First-principles data

When the Mo_3 cluster on α-cristobalite SiO2(101) (2.4 OSiMe3/nm², 2.4 OH/nm²) is calculated with r2SCAN+rVV10 (remark: this method missed its lab check; reactions weren't searched for, so a lower one may exist), the relative energy of the surface-bond-cleaving geometry versus the lowest-lying intact geometry is -2.12 eV.

We ran r2SCAN+rVV10 on a supported Ti_3 cluster on 1L HfS2 (1T polytype) (remark: this method missed its lab check; reactions weren't searched for, so a lower one may exist) and found that its relative energy of the surface-bond-cleaving geometry versus the lowest-lying intact geometry is -0.04 eV.

We ran r2SCAN+rVV10 on Ta_6 on clean Si(100)-p(2×2) with buckled dimers (remark: this method missed its lab check; reactions weren't searched for, so a lower one may exist) and found that its relative energy of the surface-bond-cleaving geometry versus the lowest-lying intact geometry is -0.39 eV.

When W_5 on single-layer MoS2 is calculated with r2SCAN+rVV10 (remark: this method missed its lab check; reactions weren't searched for, so a lower one may exist), the relative energy of the surface-bond-cleaving geometry versus the lowest-lying intact geometry is -0.63 eV.